First-principles data

One CO2 molecule in hydrogenated a-SiCN containing 21 atom % H (Si46N32C26H28 supercell) (lowest-energy solute site in one amorphous cell, centred 2.24 Å from the nearest atom of the solute-free host, minimum solute–host separation r(O–H) = 2.27 Å) was studied in rev-vdW-DF2 on r²SCAN+rVV10 geometries (remark: not checked against measurements; the glass is a bond-switching model; bonds of the glass change; for the intact gas, which may also react with the glass; counted from a lower form of the glass), where its solution energy (from the free gas, negative if bound) equals -0.37 eV. gaseous PS2⁻ (singlet, anion of: phosphorus disulfide) was studied in ωB97X-D3(BJ), where its harmonic wavenumber (mode 1 of 3 in ascending order) equals 255 cm-1, its harmonic wavenumber (mode 2 of 3 in ascending order) equals 621 cm-1 and its harmonic wavenumber (mode 3 of 3 in ascending order) equals 687 cm-1. Within harmonic transition-state theory on rev-vdW-DF2, CH3CH2CH3* → CH3CH2CH2* + H* on Co(0001) (remark: this method missed its lab check on barriers) is found to have a log10 of the forward rate constant in s⁻¹ (200 °C) of 4.3, a log10 of the forward rate constant in s⁻¹ (300 °C) of 5.6, a log10 of the forward rate constant in s⁻¹ (400 °C) of 6.6, a log10 of the backward rate constant in s⁻¹ (300 °C, per site at unit coverages) of 5.7 and a log10 of the reaction probability per collision from the gas (300 °C) of -6.7. H2O2-induced Ge–Ge bond oxidation in a Ge(GeH3)2(OH)-GeH3 cluster modeling elemental Ge under aqueous conditions (oxidation in a single elementary step, 1 molar etchant, 3 more waters included explicitly) was studied in ωB97M-V/C-PCM//B3LYP-D4 (remark: this method missed its lab check; the change with temperature is unreliable; B3LYP-D4 and ωB97M-V disagree, so the saddle may be misplaced; probably too high, as this functional overestimates saddles with a long O-O bond; ωB97M-V's barriers for Ge and SiGe are far above those from measured etch rates), where its log10 of the Eyring rate per bond in s⁻¹ (80 °C, 1 mol/L of etchant) equals -12.0. Within r²SCAN+rVV10, a freestanding HfO2 membrane with (111) faces and 5 cation layers, derived from the polar oIII polymorph (Pca2_1) (polarization axis c, lattice free to relax in plane, areas based on the as-cleaved geometry, adsorbate-free) (remark: not checked against measurements) is found to have an effective coordination number in cation layer 1 (counted from the polarization's positive face) of 5.7, an effective coordination number in cation layer 2 (counted from the polarization's positive face) of 6.7, an effective coordination number in cation layer 3 (counted from the polarization's positive face) of 6.6, an effective coordination number in cation layer 4 (counted from the polarization's positive face) of 6.7 and an effective coordination number in cation layer 5 (counted from the polarization's positive face) of 5.7. Within HSE06 on r²SCAN geometries, an O atom (bonded to 1 In and 2 Ga; 3.24 Å from the defect) at an O vacancy (charge +2; the missing O was bonded to 2 Ga and 1 Zn; nearest metals Zn at 1.9 Å, Ga at 2.1 Å, Ga at 2.7 Å, In at 3.6 Å and Ga at 3.8 Å) in amorphous form of InGaZnO4 (remark: such values missed their lab check; a learned potential made the glass; includes a lasting rearrangement of the glass) is found to have a quadrupole coupling C_Q of ¹⁷O of 6.57 MHz. A suspended (100)-oriented film, 0.65 nm in thickness, of titanium monosilicide (TiSi) [Pnma, no. 62] (8 atomic planes, Ti termination top and bottom, bulk-truncated d_12(Ti–Si) = 0.86 Å, 300 K, I ∥ [001]) was studied in r2SCAN meta-GGA (remark: not checked against measurements; very sensitive to the Fermi level), where its ballistic conductance per width equals 0.417 G₀/nm, its ballistic conductance per cross-sectional area equals 0.0496 ×10¹⁵ S/m², its ratio to the bulk's ballistic conductance per area equals 0.214 and its ratio to the bulk's conductivity (at the same constant relaxation time) equals 0.0915. Within r²SCAN+rVV10, the reaction O-AlMe(OiPr)* → O-AlHMe* + Me2C=O (β-hydride elimination; following O-H* + AlMe2(OiPr) → O-AlMe(OiPr)* + CH4; the grafted Al is bonded to one O and one OH of the surface) on hydroxylated (101) surface of α-cristobalite SiO2, 4.9 OH nm⁻², all single silanols (slab model with a 1.63 nm² lateral cell) (remark: not checked against measurements) is found to have a reaction energy (to the separated products) of 2.73 eV, a reaction energy (to the separated products, at the best site found) of 2.59 eV, a reaction energy (to the adsorbed products, before desorption) of 1.87 eV and a desorption energy of the gaseous product of 0.86 eV. The (153) surface of CoSi2 (fluorite structure, unreconstructed, terrace ending in a whole Si-Co-Si layer, vicinal to (111), second lowest-energy edge termination in PBEsol at midway chemical potentials, whose least coordinated atom is Si with 5 neighbours, stoichiometric) was studied in RPBE on rescaled PBEsol geometries (remark: not checked against measurements), where its surface energy equals 1.76 J/m². interstitial H in amorphous Ga-Zn oxide (Ga:Zn = 1:5) (150-atom sample no. 5) was studied in HSE06 (relaxed in HSE06) (remark: a learned potential made the glass; the activation energy is too high, to judge by measurements), where its long-range migration barrier from the deepest site (charge +1) equals 1.35 eV. The reaction SiH2(g) → SiH2* (addition to dangling bonds; the Si atom bridges the two sites) at the two atoms of the upper terrace's last dimer (bare Si and bare Si) on clean Si(001)-2×1 with rebonded SB steps (4.73 nm² cell) was studied in rev-vdW-DF2//r²SCAN+rVV10 (remark: not checked against measurements; a structure isn't fully relaxed; the steps were kept buckled, though a level form with spins is lower in some methods), where its reaction energy (from the separated reactants to the product) equals -3.29 eV. the surface reaction MoOCl4_ads → MoOCl3_ads + Cl_ads on Mo(110) with 5.3 × 10¹⁴ cm⁻² of preadsorbed O (slab area 1.12 × 10⁻¹⁴ cm² per cell) was studied in harmonic transition-state theory on RPBE//rev-vdW-DF2 (remark: the layer rearranges into a higher form than its reference, and a lower one may exist), where its log10 of the reaction probability per collision from the gas (300 °C, if the layer doesn't block it) equals 0.0. RuH2(PF3)* → RuH2* + PF3* on Al-terminated RuAl(100) was studied in optB88-vdW//rev-vdW-DF2 (remark: this method puts whole depositions too far uphill; an adsorbate has partly split), where its reaction energy (each species adsorbed separately) equals 0.11 eV. A C atom (in CH3; bonded to 3 H, and to O of the surface) of reacted AlMe2Cl (split into CH3AlCl (on Ir and O) and CH3 (on O)) on Ir(111) with a quarter monolayer of O adsorbed at fcc hollows in a (2×2) pattern (at a coverage of 0.98/nm²) was studied in r²SCAN on r²SCAN+rVV10 geometries (remark: other products may be lower), where its Bader charge of C (ground state) equals 0.43 e, its Bader charge of C (with the core hole, counting its charge) equals -0.61 e and its adsorbate's gain of Bader electrons with the core hole (which overstates the charge transfer) equals 0.82. The reaction Si3H8(g) → Si2H5* + SiH3* (dissociative adsorption; the two halves go to facing atoms of two dimer rows) at whichever two nearby dimer atoms give the lowest path (bare Ge and bare Ge) on bare Ge(001)-2×1 surface (slab model with a 2.56 nm² lateral cell) was studied in r²SCAN+rVV10, where its length of the new Si-Ge bond in the product (shorter of two) equals 2.37 Å and its length of the new Si-Ge bond in the product (longer of two) equals 2.40 Å. rock salt AlN with Hf on 12.5% of the cation sites and compensating vacancies on 4.17% of the cation sites (stress-free, one quasi-random Al40Hf6N48 cell) was studied in r²SCAN+rVV10 (remark: this method missed its lab check), where its energy relative to the wurtzite phase equals 204.7 meV per formula unit. Within r²SCAN+rVV10, the reaction N-H* + MoO2Cl2 → N-MoO2Cl* + HCl at a full inhibitor layer of hexafluoroacetylacetone (enol) (bound by Hhfac + NH2* → C5HO2F6* + NH3; 1.7 per nm²) on amorphous Si3N4 with 4.3 NH2 and 4.3 NH per nm² (1.16 nm² cell) (remark: one patch of a glass that a learned potential made; the slab has a lower form) is found to have a Bader charge of the reacting N atom at the transition state of -2.00 e, a Bader charge of the reacting H atom at the transition state of 0.40 e, a Bader charge of the reacting Mo atom at the transition state of 2.53 e and a Bader charge of the reacting Cl atom at the transition state of -0.48 e. The reaction [C2H3O2]* + Mo(C6H6)2 → [C2H3O2]Mo(C6H6)* + C6H6 at a full inhibitor layer of acetic acid (bound by AcOH → C2H3O2* + ½ H2; 7.4 per nm²) on clean tungsten (110) surface (lateral cell area 1.48 nm², under 10 Pa of gas) was studied in transition-state theory on optB88-vdW//r²SCAN+rVV10 (remark: not checked against measurements; a lower path may exist; a structure isn't fully relaxed; from a constrained structure, not a true saddle; with estimated vibrations), where its log10 of the net rate per site in s⁻¹, ignoring competing reactions (150 °C) equals -20.9, its log10 of the net rate per site in s⁻¹, ignoring competing reactions (250 °C) equals -17.0 and its log10 of the net rate per site in s⁻¹, ignoring competing reactions (350 °C) equals -14.3. Within r²SCAN+rVV10, a zero-bias MIM junction of FE Hf0.5Zr0.5O2(001) (Pca2_1) with Mo(110) on both sides (8 cation planes thick, ordered alloy, bcc Mo strained to fit the film, abrupt single-domain model, polarization counted from cubic fluorite, with Al in place of all the outermost cations and 1/2 O removed for each outermost cation at its top interface, polarized toward the top interface, at the interface that the polarization points toward) (remark: not checked against measurements) is found to have a distance from the film's outermost cations to the electrode's first plane of 2.45 Å, a buckling of the electrode's first plane of 0.30 Å, a Bader charge of the nearer half of the electrode of 0.48 e/nm², a mean Bader charge of the film's outermost O of -1.40 e and a greatest height of the film's O beyond its outermost cations of 1.22 Å. An F atom (bonded to Ti, and to Al of the surface) of intact adsorbed TiF4 on non-crystalline Al2O3 carrying 7.2 OH per nm² of surface (at a coverage of 0.90/nm²) was studied in PBEsol ΔSCF on r²SCAN+rVV10 geometries (remark: its lab check passed, but had no case like this; one small patch, and a learned potential made the glass; the surface is metastable, as it has a lower form; partly dissociated, with a bond stretched by over 18%; a bond of the surface opens), where its core-level F 1s binding energy (from the vacuum level of the adsorbate-free surface, calibrated to one measured line) equals 689.98 eV. An O atom (bonded to 2 In, 1 Ga and 1 Zn; 2.77 Å from the defect) at an O vacancy (charge 0; the missing O was bonded to 2 In and 1 Zn; nearest metals In at 1.6 Å, In at 2.3 Å, Ga at 2.8 Å, Zn at 2.9 Å and Ga at 3.4 Å) in amorphous mixed oxide of indium, gallium and zinc in the atomic proportions 3:2:1 was studied in r2SCAN meta-GGA (remark: such values missed their lab check; a learned potential made the glass), where its quadrupole coupling C_Q of ¹⁷O equals 1.87 MHz and its field-gradient asymmetry η equals 0.65. An O atom (bonded to 4 In; 3.57 Å from the defect) at an O vacancy holding one H (charge +1; as H on metal; the missing O was bonded to 4 In; nearest metals In at 2.2 Å, In at 2.2 Å, In at 2.4 Å, In at 2.6 Å and In at 3.6 Å) in amorphous form of In2O3 was studied in r2SCAN meta-GGA (remark: such values missed their lab check; a learned potential made the glass; includes a lasting rearrangement of the glass), where its quadrupole coupling C_Q of ¹⁷O equals -2.85 MHz and its field-gradient asymmetry η equals 0.39. Within HSE06 (relaxed in HSE06), self-trapped holes (a peroxide at charge +2) in amorphous In-Ga oxide (In:Ga = 1:2) (Fermi level at the conduction band minimum, against the perfect film) (remark: a learned potential made the glass; not checked against measurements, and a related check on crystals missed) is found to have a standard deviation over sites at the top of the valence band of the formation energy (charge +2) of 0.38 eV and a standard deviation over sites at the top of the valence band of the formation energy (charge +1) of 0.24 eV. Within HSE06 hybrid DFT, a Ga dangling bond (backed by three N) near the interface of Si3N4 on the polar faces of GaN (0.6 Å into the GaN from interface 1, the Ga face, (0001), of GaN against Si3N4) (remark: one site in one model; shallow levels aren't counted) is found to have a stable charge with the Fermi level at the VBM of GaN of 1 e and a stable charge with the Fermi level at the CBM of GaN of -1 e. Within a collision-limit estimate on PBE0-D3(BJ), the gas-phase reaction [GaHCl2]2 → 2 GaHCl2 (remark: not checked against measurements) is found to have a log10 of an upper bound on the high-pressure rate constant in s⁻¹ (200 °C) of 7.4, a log10 of an upper bound on the high-pressure rate constant in s⁻¹ (300 °C) of 9.3 and a log10 of an upper bound on the high-pressure rate constant in s⁻¹ (400 °C) of 10.6. Within r²SCAN on HSE06 geometries, V_Si–B_Si in zincblende Si0.5Ge0.5 (an ordered alloy, charge 0, spin 1/2, about Cs symmetry, nucleus: Si with 4 Ge at 2.39 to 2.44 Å, 5.91 Å from the atom with the most spin, mean of 2 alike) (remark: the isotropic part lacks core polarization) is found to have an isotropic ²⁹Si hyperfine coupling a of -19.5 MHz and an axial ²⁹Si hyperfine coupling b (A∥ = a + 2b) of -4.36 MHz. Within LAK, TiB [Pnma] (remark: not checked against measurements) is found to have a ballistic conductance per area (across the (001) plane) of 0.558 ×10¹⁵ S/m², a ballistic conductance per area (across the (100) plane) of 0.505 ×10¹⁵ S/m², a ballistic conductance per area (across the (010) plane) of 1.02 ×10¹⁵ S/m², a ballistic conductance per area (across the (110) plane) of 0.936 ×10¹⁵ S/m², a ballistic conductance per area (across the (101) plane) of 0.532 ×10¹⁵ S/m² and a ballistic conductance per area (across the (011) plane) of 0.892 ×10¹⁵ S/m². Within HSE06 on r²SCAN+rVV10 geometries, antipolar orthorhombic (Pbca) Hf0.5Zr0.5O2 doped with 6.25 cat.% Sc, charge-compensated by oxygen vacancies on 1.56% of the O sites (in-plane lattice fixed to the polar phase's (001) plane at -3% biaxial strain, most stable orientation of this phase, one Hf15Zr15Sc2O63 special quasirandom structure) (remark: not checked against measurements) is found to have a computed band gap (counting any defect levels) of 5.13 eV. Within one-shot HSE06 on r²SCAN+rVV10 orbitals and geometries, a free-standing (100) film of 6 cation layers cut from polar orthorhombic (Pca21) ZrO2 (polar axis c, 1×2 cell, bare, doped with 2 Y for Zr and 1 O vacancy per 51 Å² cell, dopants in the outermost cation layer) (remark: not checked against measurements; the doped film is only metastable; the k-mesh can miss a band edge) is found to have an ionisation energy (face near the dopants) of 7.42 eV, an ionisation energy (far face) of 8.34 eV, an electron affinity (face near the dopants) of 2.20 eV, an electron affinity (far face) of 3.12 eV and a computed band gap (counting any surface states) of 5.22 eV. The 28 Ga atoms in amorphous mixed oxide of indium, gallium and zinc in the atomic proportions 2:2:1 (quenched, defect-free, sample ID 1) was studied in LAK on r²SCAN geometries (remark: such values missed their lab check; a learned potential made the glass), where its mean size of the quadrupole coupling C_Q of ⁷¹Ga (over all) equals 16.8 MHz, its mean size of the quadrupole coupling C_Q of ⁷¹Ga (over the 21 bonded to 4 O) equals 16.5 MHz and its mean size of the quadrupole coupling C_Q of ⁷¹Ga (over the 7 bonded to 5 O) equals 17.6 MHz. polar orthorhombic (Pca21) HfO2 with In on 6.25% of the cation sites and compensating vacancies on 1.56% of the O sites (one Hf30In2O63 quasi-random supercell as a single-domain (001) film, equibiaxial strain of -2%, Voigt axes set with 1 on the long axis and 3 on the polarization vector counted from the fluorite structure) was studied in r²SCAN+rVV10 (remark: not checked against measurements), where its piezoelectric constant e33 equals -0.66 C/m², its piezoelectric constant e31 equals -0.78 C/m², its piezoelectric constant e32 equals -1.27 C/m², its piezoelectric constant e15 equals 0.03 C/m² and its piezoelectric constant e24 equals 0.73 C/m². A C atom (bonded to 4 Si at 1.83 to 1.91 Å; 1.9 Å from the defect's centre; 2.3 Å into the 4H-SiC from the interface) at a Si dangling bond (backed by three C) (charge -1; 0.6 Å into the 4H-SiC from the interface) in a stack of SiO2 on 4H-SiC(11-20) was studied in PBEsol ΔSCF on HSE06 geometries (remark: atoms' shifts narrowly missed their lab check; one small model of the interface), where its core-level C 1s binding-energy shift (relative to the same atom without the defect) equals -0.91 eV, its initial-state part of the C 1s shift (relative to the same atom without the defect) equals -0.79 eV and its final-state (screening) part of the C 1s shift (relative to the same atom without the defect) equals -0.12 eV.